First-principles data

* a free-standing (100) film of 6 cation layers cut from polar orthorhombic (Pca21) HfO2, polar axis c, with 2 NH3 taken up on each face per 25 Å² cell: r²SCAN+rVV10 (remark: not checked against measurements; it may have no barrier to the lower form; sensitive to the arrangement of H; only metastable) abs. face-to-face vacuum-level offset 0.00 eV, change in ionization potential relative to the bare film (from the bulk VBM, averaged over both surfaces) -3.31 eV
* unsupported (111) nanosheet of 5 cation layers taken from the cubic P-43m polymorph of ZrO2, 45 Å² surface cell, 1 HF added to each of the top and bottom faces: r²SCAN on r²SCAN+rVV10 geometries (remark: not checked against measurements; the film left that phase as it relaxed, and what it became depends on the search; sensitive to the arrangement of H) abs. face-to-face vacuum-level offset 0.01 eV